Calculated properties

Within DFT (r2SCAN), P substituting for Si at the coincidence interface of B20 CoSi(001) with N-terminated TiN(111) (most stable site, one solute atom per 1.15 nm², matched at 6:15 surface cells, rotated by 0°, TiN strained by 1.5% and -2.4%) (remark: an idealized interface, with no sites tried inside the TiN; r2SCAN probably overstates its magnetism; may not be fully relaxed; the host has moments that may be an artifact; the interface was relaxed in a higher electronic state) is found to have a solute-to-nearest-Co distance for the P solute of 2.16 Å, a solute-to-nearest-Si distance for the P solute of 2.53 Å, a solute-to-nearest-N distance for the P solute of 2.93 Å, a Bader charge of the P solute of -0.37 e and a volume of the Voronoi polyhedron around the P solute of 11.0 Å^3.